Calculated properties

interstitial fluorine impurity at the [1-10]-axis Σ9 (221) symmetric tilt boundary in NiAl (CsCl prototype), 1.35 solute atoms per nm² | r2SCAN (remark: not checked against measurements; a lower structure may exist) | segregation energy at the most favourable site relative to the corresponding bulk NiAl site, negative if bound -2.27 eV